According to r2SCAN+rVV10 shifted to the HSE06 gap, rhombohedral FrK2Ag3P2 [R-3m] has a calculated excess of the optical onset over the energy gap of 0.04 eV, an E_onset (direct absorption, α = 10/μm) of 2.26 eV, a direct optical absorption coefficient α at λ = 589 nm of 5.9 per μm and a limiting efficiency of a 0.5-micrometre-thick solar cell based on the direct absorption spectrum of 28.8 %. According to r2SCAN+U shifted to the HSE06 gap, Ti6CCl12 [P1] has a calculated excess of the optical onset over the energy gap of 0.03 eV, an E_onset (direct absorption, α = 10/μm) of 2.28 eV, a direct optical absorption coefficient α at λ = 589 nm of 2.8 per μm and a limiting efficiency of a 0.5-micrometre-thick solar cell based on the direct absorption spectrum of 21.5 %. At the r2SCAN+U shifted to the HSE06 gap level, monoclinic CaYV2O6 [P21] shows a calculated excess of the optical onset over the energy gap of 0.09 eV, an E_onset (direct absorption, α = 10/μm) of 2.07 eV and a limiting efficiency of a 0.5-micrometre-thick solar cell based on the direct absorption spectrum of 19.5 %. According to r2SCAN+rVV10 shifted to the HSE06 gap, orthorhombic AmICl [Pnma] has a calculated excess of the optical onset over the energy gap of 0.16 eV, an E_onset (direct absorption, α = 10/μm) of 3.09 eV, a direct optical absorption coefficient α at λ = 589 nm of 0.00 per μm and a limiting efficiency of a 0.5-micrometre-thick solar cell based on the direct absorption spectrum of 15.5 %. According to r2SCAN+U+rVV10 shifted to the HSE06 gap, tetragonal Cs2MoBr2Cl4 [I4/mmm] has a calculated excess of the optical onset over the energy gap of 1.38 eV, an E_onset (direct absorption, α = 10/μm) of 2.92 eV, a direct optical absorption coefficient α at λ = 589 nm of 0.073 per μm and a limiting efficiency of a 0.5-micrometre-thick solar cell based on the direct absorption spectrum of 5.4 %. According to r2SCAN+rVV10 shifted to the HSE06 gap, tetragonal Rb2AuHCl6 [I4/mmm] has a calculated excess of the optical onset over the energy gap of 0.22 eV, an E_onset (direct absorption, α = 10/μm) of 3.15 eV, a direct optical absorption coefficient α at λ = 589 nm of 0.00 per μm and a limiting efficiency of a 0.5-micrometre-thick solar cell based on the direct absorption spectrum of 6.3 %. According to r2SCAN shifted to the HSE06 gap, trigonal BaEuAl4O8 [P-31m] has a calculated excess of the optical onset over the energy gap of 1.04 eV, an E_onset (direct absorption, α = 10/μm) of 4.32 eV, a direct optical absorption coefficient α at λ = 589 nm of 0.00 per μm and a limiting efficiency of a 0.5-micrometre-thick solar cell based on the direct absorption spectrum of 2.6 %. According to r2SCAN shifted to the HSE06 gap, trigonal PbRhIO6 [P312] has a calculated excess of the optical onset over the energy gap of 0.53 eV, an E_onset (direct absorption, α = 10/μm) of 3.17 eV, a direct optical absorption coefficient α at λ = 589 nm of 0.00 per μm and a limiting efficiency of a 0.5-micrometre-thick solar cell based on the direct absorption spectrum of 3.7 %. According to r2SCAN+rVV10 shifted to the HSE06 gap, C30H18N6O4S12 [P-1] has a calculated excess of the optical onset over the energy gap of 1.04 eV, an E_onset (direct absorption, α = 10/μm) of 2.19 eV, a direct optical absorption coefficient α at λ = 589 nm of 1.1 per μm and a limiting efficiency of a 0.5-micrometre-thick solar cell based on the direct absorption spectrum of 11.7 %. According to r2SCAN+U shifted to the HSE06 gap, triclinic CaFeV(P2O7)2 [P1] has a calculated excess of the optical onset over the energy gap of 0.02 eV, an E_onset (direct absorption, α = 10/μm) of 4.34 eV, a direct optical absorption coefficient α at λ = 589 nm of 0.00 per μm and a limiting efficiency of a 0.5-micrometre-thick solar cell based on the direct absorption spectrum of 7.7 %. According to r2SCAN shifted to the HSE06 gap, orthorhombic NdOsO4 [Pna21] (remark: 4f levels left out) has a calculated excess of the optical onset over the energy gap of 0.09 eV, an E_onset (direct absorption, α = 10/μm) of 2.32 eV, a direct optical absorption coefficient α at λ = 589 nm of 0.00 per μm and a limiting efficiency of a 0.5-micrometre-thick solar cell based on the direct absorption spectrum of 18.1 %. According to r2SCAN+U+rVV10 shifted to the HSE06 gap, monoclinic CsCoRuCl6 [C2] has a calculated excess of the optical onset over the energy gap of 0.13 eV, an E_onset (direct absorption, α = 10/μm) of 3.70 eV, a direct optical absorption coefficient α at λ = 589 nm of 0.00 per μm and a limiting efficiency of a 0.5-micrometre-thick solar cell based on the direct absorption spectrum of 9.3 %.